First-principles data

Task: estimate the SevenNet-0 (machine-learned potential) result for CaPbB4C4 (I422, #97) (remark: doubtful: the cell and its end members may not have kept one structure).
Answer: ΔH$_{mix}$ relative to CaB$_2$C$_2$ (I4/mcm) and PbB$_2$C$_2$ (I4/mcm) 15.24 meV per atom